harmonic transition-state theory on optB88-vdW//rev-vdW-DF2 predicts that the surface reaction Ti(CH3)Br3* + H* → TiBr3* + CH4* on the Al-terminated Al3Ti(110) surface (remark: the same calculation in rev-vdW-DF2 missed its lab check on barriers) has a log10 of the forward rate coefficient in s⁻¹ per surface site at 200 °C, for unit coverages of the reactants of 3.4, a log10 of the forward rate coefficient in s⁻¹ per surface site at 300 °C, for unit coverages of the reactants of 5.2 and a log10 of the forward rate coefficient in s⁻¹ per surface site at 400 °C, for unit coverages of the reactants of 6.4. harmonic transition-state theory on RPBE//rev-vdW-DF2 gives CH3NH2* → CH3* + NH2* on Al/Co-terminated CoAl(110) a log₁₀ of the forward rate constant kf (s⁻¹) at 200 °C of -8.8, a log₁₀ of the forward rate constant kf (s⁻¹) at 300 °C of -4.9, a log₁₀ of the forward rate constant kf (s⁻¹) at 400 °C of -2.1, a log10 kb (s⁻¹ per site, unit coverages) at 300 °C of -6.8 and a common logarithm of the reaction probability per molecule striking the surface from the gas at 300 °C of -18.2. harmonic transition-state theory on rev-vdW-DF2 gives the reaction MoBr* → Mo* + Br* on Mo(321) (remark: this method missed its lab check on barriers; no saddle, as the path falls straight to the products) a log₁₀ of the forward rate constant kf (s⁻¹) at 200 °C of 11.5, a log₁₀ of the forward rate constant kf (s⁻¹) at 300 °C of 11.6, a log₁₀ of the forward rate constant kf (s⁻¹) at 400 °C of 11.7 and a log10 kb (s⁻¹ per site, unit coverages) at 300 °C of 11.4. harmonic transition-state theory on rev-vdW-DF2 predicts that Ni(CH2CHCH2)2* → Ni(CH2CHCH2)* + CH2CHCH2* on Al/Ni-terminated NiAl(110) (remark: this method missed its lab check on barriers) has a log₁₀ of the forward rate constant kf (s⁻¹) at 200 °C of 11.9, a log₁₀ of the forward rate constant kf (s⁻¹) at 300 °C of 12.2, a log₁₀ of the forward rate constant kf (s⁻¹) at 400 °C of 12.5, a log10 kb (s⁻¹ per site, unit coverages) at 300 °C of 7.1 and a common logarithm of the reaction probability per molecule striking the surface from the gas at 300 °C of 0.0. harmonic transition-state theory on optB88-vdW//rev-vdW-DF2 gives the reaction cyclo[CCCH2CH2CCCH2CH]* → CCH2CH2CCCH2CHC* on Ru(0001) (remark: the same calculation in rev-vdW-DF2 missed its lab check on barriers) a log₁₀ of the forward rate constant kf (s⁻¹) at 200 °C of 8.2, a log₁₀ of the forward rate constant kf (s⁻¹) at 300 °C of 9.0, a log₁₀ of the forward rate constant kf (s⁻¹) at 400 °C of 9.6 and a log10 kb(300 °C) in s⁻¹, backward reaction of 0.2. harmonic transition-state theory on rev-vdW-DF2 predicts that the reaction CCHC* → CCC* + H* on Al-terminated Al3Ta(110) (remark: this method missed its lab check on barriers) has a log₁₀ of the forward rate constant kf (s⁻¹) at 200 °C of 0.2, a log₁₀ of the forward rate constant kf (s⁻¹) at 300 °C of 2.5, a log₁₀ of the forward rate constant kf (s⁻¹) at 400 °C of 4.1 and a log10 kb (s⁻¹ per site, unit coverages) at 300 °C of 2.2. harmonic transition-state theory on rev-vdW-DF2 predicts that the surface reaction CH2NC* + O* ⟶ CHNC* + OH* on the Ni(111) slab (remark: this method missed its lab check on barriers) has a log10 of the forward rate coefficient in s⁻¹ per surface site at 200 °C, for unit coverages of the reactants of -2.2, a log10 of the forward rate coefficient in s⁻¹ per surface site at 300 °C, for unit coverages of the reactants of 0.3, a log10 of the forward rate coefficient in s⁻¹ per surface site at 400 °C, for unit coverages of the reactants of 2.1 and a log10 kb (s⁻¹ per site, unit coverages) at 300 °C of 4.0. harmonic transition-state theory on optB88-vdW//rev-vdW-DF2 gives the reaction Ti(CH3)(Cp)* → Ti(Cp)* + CH3* on Si-terminated TiSi(210) (axes b < c < a) (remark: the same calculation in rev-vdW-DF2 missed its lab check on barriers) a log₁₀ of the forward rate constant kf (s⁻¹) at 200 °C of 1.4, a log₁₀ of the forward rate constant kf (s⁻¹) at 300 °C of 3.6, a log₁₀ of the forward rate constant kf (s⁻¹) at 400 °C of 5.2 and a log10 kb (s⁻¹ per site, unit coverages) at 300 °C of 9.8. harmonic transition-state theory on RPBE//rev-vdW-DF2 gives the reaction cyclo[CH(SiCl2)CHCHCHCH]* → (Cp)* + SiCl2* on Co/Si-terminated CoSi(100) a log₁₀ of the forward rate constant kf (s⁻¹) at 200 °C of 8.3, a log₁₀ of the forward rate constant kf (s⁻¹) at 300 °C of 9.2, a log₁₀ of the forward rate constant kf (s⁻¹) at 400 °C of 9.8 and a log10 kb (s⁻¹ per site, unit coverages) at 300 °C of 10.4. harmonic transition-state theory on optB88-vdW//rev-vdW-DF2 gives the reaction Rh(EtCp)(CO)2* + O* → Rh(CO)2* + cyclo[C(CH2CH3)(O)CHCHCHCH]* on Rh(111) (remark: the same calculation in rev-vdW-DF2 missed its lab check on barriers; the saddle is only one stage's, and another may be higher; DFT didn't follow the whole path) a log10 of the forward rate coefficient in s⁻¹ per surface site at 200 °C, for unit coverages of the reactants of -7.3, a log10 of the forward rate coefficient in s⁻¹ per surface site at 300 °C, for unit coverages of the reactants of -4.0, a log10 of the forward rate coefficient in s⁻¹ per surface site at 400 °C, for unit coverages of the reactants of -1.7 and a log10 kb (s⁻¹ per site, unit coverages) at 300 °C of 0.5. harmonic transition-state theory on rev-vdW-DF2 predicts that splitting of chemisorbed CHC(CH)N into adsorbed CHCCH and a nitrogen adatom on Si-terminated CoSi2(111) (remark: this method missed its lab check on barriers; the surface itself rearranges; a much lower path may exist) has a log₁₀ of the forward rate constant kf (s⁻¹) at 200 °C of -4.5, a log₁₀ of the forward rate constant kf (s⁻¹) at 300 °C of -1.3, a log₁₀ of the forward rate constant kf (s⁻¹) at 400 °C of 1.0 and a log10 kb (s⁻¹ per site, unit coverages) at 300 °C of 7.3. harmonic transition-state theory on rev-vdW-DF2 predicts that the reaction Al(CH3)2Cl2* + Ir(CO)3* → Ir(CH3)(CO)3* + Al(CH3)Cl2* on Al/Ir-terminated IrAl(110) (remark: this method missed its lab check on barriers; further bonds break past the saddle) has a log10 of the forward rate coefficient in s⁻¹ per surface site at 200 °C, for unit coverages of the reactants of -0.2, a log10 of the forward rate coefficient in s⁻¹ per surface site at 300 °C, for unit coverages of the reactants of 2.2, a log10 of the forward rate coefficient in s⁻¹ per surface site at 400 °C, for unit coverages of the reactants of 4.0 and a log10 kb (s⁻¹ per site, unit coverages) at 300 °C of -4.0. harmonic transition-state theory on optB88-vdW//rev-vdW-DF2 gives the surface reaction CH2CHCHCCH2* → CH2CCHCCH2* + H* on the Si-terminated PtSi(011) surface (axes b < a < c) (remark: the same calculation in rev-vdW-DF2 missed its lab check on barriers) a log₁₀ of the forward rate constant kf (s⁻¹) at 200 °C of -6.3, a log₁₀ of the forward rate constant kf (s⁻¹) at 300 °C of -2.9, a log₁₀ of the forward rate constant kf (s⁻¹) at 400 °C of -0.6, a log10 kb (s⁻¹ per site, unit coverages) at 300 °C of 1.7 and a common logarithm of the reaction probability per molecule striking the surface from the gas at 300 °C of 0.0. harmonic transition-state theory on optB88-vdW//rev-vdW-DF2 predicts that the reaction SiBrCl3* → SiCl3* + Br* on Si-terminated Mo3Si(110) (remark: the same calculation in rev-vdW-DF2 missed its lab check on barriers; an adsorbed state has a lower form, perhaps behind a barrier; DFT didn't follow the whole path) has a log₁₀ of the forward rate constant kf (s⁻¹) at 200 °C of 10.1, a log₁₀ of the forward rate constant kf (s⁻¹) at 300 °C of 10.5 and a log₁₀ of the forward rate constant kf (s⁻¹) at 400 °C of 10.8. harmonic transition-state theory on optB88-vdW//rev-vdW-DF2 gives the elementary step *MoOBr3 → *MoBr3 + *O on tetragonal-phase MoSi2(110) with mixed Mo/Si termination (remark: the same calculation in rev-vdW-DF2 missed its lab check on barriers; no saddle, as the path falls straight to the products) a log₁₀ of the forward rate constant kf (s⁻¹) at 200 °C of 4.6, a log₁₀ of the forward rate constant kf (s⁻¹) at 300 °C of 6.0, a log₁₀ of the forward rate constant kf (s⁻¹) at 400 °C of 7.0 and a log10 kb (s⁻¹ per site, unit coverages) at 300 °C of 8.3. harmonic transition-state theory on optB88-vdW//rev-vdW-DF2 gives Ta(CH3O)2(NH3)* → Ta(CH3OH)(CH3O)(NH2)* on the N-terminated ε-TaN(10-11) surface (remark: the same calculation in rev-vdW-DF2 missed its lab check on barriers) a log₁₀ of the forward rate constant kf (s⁻¹) at 200 °C of 0.4, a log₁₀ of the forward rate constant kf (s⁻¹) at 300 °C of 2.5, a log₁₀ of the forward rate constant kf (s⁻¹) at 400 °C of 4.0 and a log10 kb(300 °C) in s⁻¹, backward reaction of 6.4. harmonic transition-state theory on optB88-vdW//rev-vdW-DF2 predicts that the reaction C2H2* → CHC* + H* on Ir(211) (remark: the same calculation in rev-vdW-DF2 missed its lab check on barriers) has a log₁₀ of the forward rate constant kf (s⁻¹) at 200 °C of 8.5, a log₁₀ of the forward rate constant kf (s⁻¹) at 300 °C of 9.4, a log₁₀ of the forward rate constant kf (s⁻¹) at 400 °C of 10.0, a log10 kb (s⁻¹ per site, unit coverages) at 300 °C of 5.5 and a common logarithm of the reaction probability per molecule striking the surface from the gas at 300 °C of 0.0. harmonic transition-state theory on optB88-vdW//rev-vdW-DF2 gives the reaction Al(N(CH3)2)(C2H5)* → Al(N(CH3)2)* + C2H5* on Al-terminated γ-TiAl(110) (remark: the same calculation in rev-vdW-DF2 missed its lab check on barriers) a log₁₀ of the forward rate constant kf (s⁻¹) at 200 °C of 4.7, a log₁₀ of the forward rate constant kf (s⁻¹) at 300 °C of 6.3, a log₁₀ of the forward rate constant kf (s⁻¹) at 400 °C of 7.4 and a log10 kb (s⁻¹ per site, unit coverages) at 300 °C of 13.1. harmonic transition-state theory on r²SCAN+rVV10//rev-vdW-DF2 predicts that the elementary step C2H4* → CH2CH* + H* at the N/Ti-terminated (100) surface of TiN (remark: the same calculation in rev-vdW-DF2 missed its lab check on barriers) has a log₁₀ of the forward rate constant kf (s⁻¹) at 200 °C of -1.3, a log₁₀ of the forward rate constant kf (s⁻¹) at 300 °C of 1.1, a log₁₀ of the forward rate constant kf (s⁻¹) at 400 °C of 2.8, a log10 kb (s⁻¹ per site, unit coverages) at 300 °C of 6.7 and a common logarithm of the reaction probability per molecule striking the surface from the gas at 300 °C of -10.0. harmonic transition-state theory on r²SCAN+rVV10//rev-vdW-DF2 gives the bond scission of adsorbed Al(CH3)Cl that gives AlCl* and CH3* on the Al-terminated (100) surface of RuAl (remark: the same calculation in rev-vdW-DF2 missed its lab check on barriers) a log₁₀ of the forward rate constant kf (s⁻¹) at 200 °C of 1.9, a log₁₀ of the forward rate constant kf (s⁻¹) at 300 °C of 3.8, a log₁₀ of the forward rate constant kf (s⁻¹) at 400 °C of 5.1 and a log10 kb (s⁻¹ per site, unit coverages) at 300 °C of 9.5. harmonic transition-state theory on optB88-vdW//rev-vdW-DF2 predicts that the reaction Ti(CH3)Cp2* → TiCp2* + CH3* on Si-terminated C54-TiSi2(111) (remark: the same calculation in rev-vdW-DF2 missed its lab check on barriers; no saddle, as the path falls straight to the products) has a log₁₀ of the forward rate constant kf (s⁻¹) at 200 °C of 8.5, a log₁₀ of the forward rate constant kf (s⁻¹) at 300 °C of 9.1, a log₁₀ of the forward rate constant kf (s⁻¹) at 400 °C of 9.5 and a log10 kb (s⁻¹ per site, unit coverages) at 300 °C of 7.7. harmonic transition-state theory on optB88-vdW//rev-vdW-DF2 gives the reaction SiF3I* → SiF2I* + F* on Ru/Si-terminated CsCl-type RuSi(110) (remark: the same calculation in rev-vdW-DF2 missed its lab check on barriers; only an estimate, as no saddle converged) a log₁₀ of the forward rate constant kf (s⁻¹) at 200 °C of 1.2, a log₁₀ of the forward rate constant kf (s⁻¹) at 300 °C of 3.1, a log₁₀ of the forward rate constant kf (s⁻¹) at 400 °C of 4.4, a log10 kb (s⁻¹ per site, unit coverages) at 300 °C of -4.3 and a common logarithm of the reaction probability per molecule striking the surface from the gas at 300 °C of -8.6. harmonic transition-state theory on optB88-vdW//rev-vdW-DF2 predicts that the reaction MoO2(NH3)* → MoO(NH3)* + O* on Mo/N-terminated β-Mo2N(001) (remark: the same calculation in rev-vdW-DF2 missed its lab check on barriers) has a log₁₀ of the forward rate constant kf (s⁻¹) at 200 °C of -2.7, a log₁₀ of the forward rate constant kf (s⁻¹) at 300 °C of -0.1, a log₁₀ of the forward rate constant kf (s⁻¹) at 400 °C of 1.8 and a log10 kb (s⁻¹ per site, unit coverages) at 300 °C of 10.0. harmonic transition-state theory on r²SCAN+rVV10//rev-vdW-DF2 predicts that the reaction RhH* → Rh* + H* on Al/Rh-terminated RhAl(110) (remark: the same calculation in rev-vdW-DF2 missed its lab check on barriers) has a log₁₀ of the forward rate constant kf (s⁻¹) at 200 °C of 12.0, a log₁₀ of the forward rate constant kf (s⁻¹) at 300 °C of 12.2, a log₁₀ of the forward rate constant kf (s⁻¹) at 400 °C of 12.3 and a log10 kb (s⁻¹ per site, unit coverages) at 300 °C of 11.9.